At the rev-vdW-DF2 level, tetragonal Ba2SrIn (space group I-4) shows a calculated bandgap of 0.00 eV.
At the HSE06 level, the (110) surface of RbScO2 (space group I-42d) (6.3 Å film) shows a calculated bandgap of 3.82 eV.
At the PBEsol level, monoclinic InAl3AsSb3 (space group Pm) shows a calculated bandgap of 0.18 eV.
At the rev-vdW-DF2 level, a sheet of Hf2ZrSe6 (space group C2/m) (2 layers) shows a calculated bandgap of 0.38 eV.